First-principles data

Within HSE06 on r2SCAN geometries, interstitial Na at the threading screw (c-type) dislocation in AlN in P63mc (Burgers vector [0001], line along [0001], lowest core structure found, one defect per 10.0 Å of line) (remark: the same calculation in r2SCAN missed its lab check in Si; the core shifts or is rebuilt, so it depends on the defects' spacing) is found to have a binding energy to the dislocation (positive = attractive) at a Fermi level 1.8 eV above the VBM of 3.73 eV and a binding energy to the dislocation (positive = attractive) at a Fermi level 3.94 eV above the VBM of 6.17 eV. H_Ti defect at a depth of 1.3 Å in Si-terminated C49-TiSi2(021) (axes a < c < b, H sits at the side of the vacancy, whose formation is included) was studied in rev-vdW-DF2 (remark: the real surface would probably be partly covered by its own adatoms; metastable, as the impurity lies lower away from the site), where its H height above the topmost atoms of the clean surface equals 0.09 Å, its H offset from the lattice site equals 2.10 Å, its distance from the hydrogen atom to its nearest silicon neighbor equals 1.72 Å, its distance from the hydrogen atom to its nearest titanium neighbor equals 1.96 Å, its net Bader charge of H equals -0.48 e and its maximum host-atom displacement equals 0.20 Å. Within r2SCAN on r2SCAN+rVV10 geometries, reacted HfCl4 (split into Cl3Hf (on In and O) and Cl (on In)) on adsorbate-free In2O3(111) in the bixbyite structure (coverage 0.56 per nm²) (remark: other products may be lower) is found to have a ΔE_vac (adsorbate-covered minus adsorbate-free surface) of 0.79 eV. Within ωB97X-D3(BJ), the transition state of the gas-phase ligand exchange PtH(CH3)(cod) + AlH3 → PtH2(cod) + AlH2(CH3) (singlet path, step 1 of 2; cod: 1,5-cyclooctadiene) is found to have an imaginary frequency ν‡ (absolute value) of 132 cm^-1, a length of the additional Pt-Al bond between the two reactants of 2.64 Å, a Mayer bond order of the additional Pt–Al bond between the two reactants of 0.38 and an overall charge on the first reactant's atoms by Hirshfeld (stockholder) partitioning of 0.32 e. Within PBEsol on r2SCAN geometries, Zn migration by the vacancy mechanism in Ti2N in P42/mnm (on Ti's site, paired with a vacancy of Ti) (remark: not checked against measurements; activation energies built on it missed their lab check) is found to have a diffusion barrier along [001] of 2.23 eV and an upper bound on the migration barrier for three-dimensional diffusion of 2.23 eV. A C atom (bonded to 3 H and N) of intact adsorbed HNEtMe on amorphous HfO2 surface at a coverage of 6.7 OH per nm² (coverage 0.84 per nm²) was studied in PBEsol ΔSCF on r2SCAN+rVV10 geometries (remark: not checked against measurements; one small patch, and a learned potential made the glass), where its core-level C 1s binding-energy shift (relative to C bonded to 3 H and N in gaseous HNEtMe) equals -0.98 eV. Within DFT (r2SCAN), Rh in bcc Mo at the Σ = 3 symmetric tilt boundary, GB plane (111), rotation axis [1-10] (most stable interstitial site, one solute atom per 0.69 nm²) (remark: this method missed its lab check) is found to have a solute binding energy relative to a substitutional site in bulk Mo, negative if bound of -0.44 eV. Within DFT (r2SCAN), F on N's site near the interface of Si3N4 on the polar faces of GaN (6.1 Å into the GaN from interface 1, the Ga face, (0001), of GaN against Si3N4) (remark: one site in one model; the same calculation in HSE06 missed its lab check) is found to have a +2/0 trap level above the GaN valence band edge of 2.02 eV. Cr_In in zinc-blende InP (net spin 3 μB at charge 0 and 4 μB at charge -1) was studied in HISS (remark: such values missed their lab check), where its ΔE_rel at q = 0, initial geometry q = -1 equals 0.22 eV, its Huang–Rhys factor in charge state 0, starting from the geometry of charge state -1 equals 12, its ħΩ (charge 0, 0/-1 configuration coordinate) equals 16 meV, its ΔE_rel at q = -1, initial geometry q = 0 equals 0.22 eV, its Huang–Rhys factor in charge state -1, starting from the geometry of charge state 0 equals 12 and its ħΩ (charge -1, 0/-1 configuration coordinate) equals 17 meV. Within PBEsol on r2SCAN geometries, vacancy-mediated vanadium diffusion in orthorhombic zirconium silicide ZrSi2 in Cmcm (on Zr's site, paired with a vacancy of Zr, axes c < a < b) (remark: not checked against measurements; an upper bound; activation energies built on it missed their lab check) is found to have a diffusion barrier along [100] of 4.83 eV, an upper estimate of the hopping barrier for two-dimensional migration within the (010) plane of 4.99 eV, an upper bound on the migration barrier for three-dimensional diffusion of 5.93 eV and a highest saddle-point energy for solute jumps, relative to the most stable solute–vacancy pair of 4.09 eV. Within DFT (r2SCAN), a (11-20)-oriented hexagonal molybdenum carbide MoC surface in P-6m2 (WC-type structure, 16.0 Å slab, relaxed in the 1×1 cell, cut between atomic planes 1.46 Å apart, with Mo and C outermost on both sides) is found to have a workfunction of 4.20 eV. Measurements on MoC (phase not stated) find a work function of 3.8 eV. PH3 on clean 4H-SiC(11-20) (coverage 0.93 per nm², intact) was studied in ωB97M-V//r2SCAN+rVV10 (remark: the same calculation in r2SCAN+rVV10 missed its lab check; at best metastable, as a reacted form is lower in r2SCAN+rVV10), where its binding energy to the surface (negative if bound) equals -1.35 eV. An O atom (bonded to 3 In and 1 Ga; 3.81 Å from the defect) at an O vacancy holding one H (charge +1; as H on metal; the missing O was bonded to 3 In; nearest metals In at 2.0 Å, In at 2.5 Å, In at 3.2 Å, In at 3.3 Å and Ga at 3.5 Å) in amorphous oxide with a metal composition of In:Ga:Zn = 3:2:1 was studied in HSE06 on r2SCAN geometries (remark: such values missed their lab check; a learned potential made the glass; the sign means little, as η is near 1), where its ¹⁷O quadrupole coupling constant (C_Q) equals -2.47 MHz. the Al(CH3)3* → Al(CH3)2* + CH3* elementary step on rhodium (111) with 1.3 acac ligands per square nanometre (1.57 nm² cell, acac: acetylacetonate) was studied in harmonic transition-state theory on optB88-vdW//rev-vdW-DF2 (remark: the same calculation in rev-vdW-DF2 missed its lab check on clean surfaces' barriers; may be too fast, as any rise to the separated fragments isn't counted), where its log10 kf(200 °C) in s⁻¹ equals 13.0, its log10 kf(300 °C) in s⁻¹ equals 12.9, its log10 kf(400 °C) in s⁻¹ equals 12.8 and its log10 of the unblocked reaction probability per gas-surface encounter at 300 °C (no blocking by the layer) equals 0.0. CHCHCCHCHCHC adsorbed on the NiSi (010) facet terminated by nickel and silicon (b axis shortest, c axis longest) was studied in rev-vdW-DF2 (remark: the surface itself rearranges), where its shortest C–Si bond length between adsorbate and surface equals 1.85 Å, its shortest C–Ni bond length between adsorbate and surface equals 2.07 Å and its largest C-C bond length inside the adsorbate equals 1.45 Å. atomic H adsorbed on Ru/Si-terminated CsCl-type RuSi(110) precovered with 6.2 N per nm² (0.97 nm² cell) was studied in RPBE//rev-vdW-DF2 (remark: the same calculation in rev-vdW-DF2 missed its lab check on clean surfaces; the surface itself rearranges), where its H2(g)-referenced formation energy equals -0.01 eV and its ΔΔE_ads vs. clean surface (positive = weaker binding) equals 0.08 eV.